CsSrBiBr6 (space group P312, No. 149), biaxial ε_∥ = +1.6%, (11-20) plane by r2SCAN -> lattice constant a 7.781 Å, lattice constant c 8.010 Å, density 3.658 g/cm³, mean distance to the nearest neighbour 2.988 Å, shortest distance from Sr to its first shell of neighbours 3.050 Å, longest distance from Sr to its first shell of neighbours 3.058 Å
YNi2SiP (space group I4mm, No. 107) by PBEsol -> bulk modulus 159 GPa
CaO2 (space group Pa-3, No. 205) by HSE06 -> lowest optical phonon at the zone centre (negative if imaginary) 132.1 cm⁻¹
LuNi2Si2 (space group I4/mmm, No. 139), -1% [100] uniaxial strain by r2SCAN -> density of states within about 0.2 eV of the Fermi level 0.588 states/eV per atom, energy relative to the unstrained cell 0.906 meV/atom, uniaxial stress, positive in tension -1.977 GPa
MgHfN2 (space group R-3m, No. 166) by r2SCAN -> formation energy -1.67 eV/atom
ScGe2TaO8 (space group I-4m2, No. 119) by vdW-DF-cx -> volume 11.4 Å³/atom
TiSi4TaC6 (space group P3m1, No. 156) by LDA (remark: doubtful: the average over energy may be far from the value at the Fermi level itself, and can even change the other way) -> density of states within about 0.4 eV of the Fermi level 0.179 states/eV per atom
Ag2HgSnS4 (space group I-42m), -0.5% uniaxial strain along [001] by vdW-DF2 -> energy relative to the unstrained cell 0.053 meV/atom, uniaxial stress, positive in tension -0.104 GPa
NaTlCu2Te2 (space group P-3m1, No. 164) by PBEsol -> formation energy -0.28 eV/atom
Ag2PbI4 (space group C2/m, No. 12) by MS0 -> formation energy -0.48 eV/atom
NaCuHgSnSe4 (space group I-4) by PBEsol -> formation energy -0.39 eV/atom
MgRh2Al (space group P4/mmm, No. 123) by mBEEF -> volume 13.7 Å³/atom
MgZn3S3Te (space group P3m1, No. 156) by PET-MAD-S 1.6 (machine-learned potential) -> elastic constant C44 22.72 GPa, Poisson's ratio (Hill average) 0.310, longitudinal speed of sound in a polycrystal 4.870 km/s, transverse speed of sound in a polycrystal 2.553 km/s, elastic Debye temperature 301.1 K
CaSnSeTe (space group Pmm2) by r2SCAN -> volume 30.6 Å³/atom
Mo3As (space group Pm-3n, No. 223), in the unit cell of Nb3As by PBEsol+DMFT -> largest lasting moment of a d shell in the paramagnet 0.106 μB, largest instantaneous moment of a d shell 1.786 μB, mass enhancement of the quasiparticles 1.124
MgZn5S2Se4 (space group Cm) by r2SCAN -> static dielectric constant 8.7
Ca3SnS4 (space group P4/mmm, No. 123) by r2SCAN -> theoretical band gap 0.55 eV
Mg2Sc2Au3Zn (space group P-4m2, No. 115) by PET-OMat-S (machine-learned potential) -> lowest optical phonon at the zone centre (negative if imaginary) 38.02 cm⁻¹
MgIn3O (space group Pm-3m, No. 221) by HSE06 -> lowest optical phonon at the zone centre (negative if imaginary) -159.0 cm⁻¹
CaZn2Si2 (space group P63/mmc, No. 194) by r2SCAN (remark: doubtful) -> density of states within about 0.2 eV of the Fermi level 0.419 states/eV per atom
CdZn2In2O6 (space group R3m, No. 160) by PBEsol -> bulk modulus 138 GPa
TiRhSi (space group P63/mmc, No. 194) by r2SCAN -> density 7.096 g/cm³, mean distance to the nearest neighbour 2.528 Å, lattice constant a 4.257 Å, lattice constant c 5.334 Å, mean distance from the Si site to its 11 nearest neighbours 2.680 Å
AlAsSe3 (space group C2/m, No. 12) by r2SCAN+D3(BJ) -> shear modulus (Hill average) 11.46 GPa, Young's modulus (Hill average) 29.35 GPa, Poisson's ratio (Hill average) 0.281
RbCO3 (space group R-3c, No. 167), in the unit cell of CsCO3 by LDA (remark: doubtful: the average over energy may be far from the value at the Fermi level itself, and can even change the other way) -> density of states within about 0.2 eV of the Fermi level 1.114 states/eV per atom
Ag2InGaSe4 (space group I-42m, No. 121) by TASK -> hole mass (harmonic mean over directions) 0.299 m_e
Al5As3Sb2 (space group Imm2, No. 44) by r2SCAN (remark: doubtful: two programs disagree under PBEsol) -> lattice constant b 20.83 Å
BeAl2Te3Se (space group P1, No. 1), -3% [100] uniaxial strain by r2SCAN -> lattice constant a 5.590 Å, lattice constant b 5.844 Å, lattice constant c 7.061 Å, density 4.572 g/cm³, mean distance to the nearest neighbour 2.404 Å, shortest distance from Te to its first shell of neighbours 2.464 Å
In3Se (space group R-3m, No. 166) by LAK -> volume 30.2 Å³/atom
In2GaTeSe2 (space group P3m1), +1.6% uniaxial strain along [11-20], other dimensions held by HISS -> theoretical smallest direct gap 0.941 eV
antiperovskite Sr3SnO (space group Pm-3m), +1.6% uniaxial strain along [001] by r2SCAN -> volume 27.5 Å³/atom
3C-SiC (space group F-43m), +1% biaxial strain in the (111) plane by PBEsol -> energy relative to the unstrained cell 3.570 meV/atom, mean in-plane stress, positive in tension 5.691 GPa
Cu4Si (space group I4/m, No. 87), +2.25% [001] uniaxial strain by HISS -> volume 12.0 Å³/atom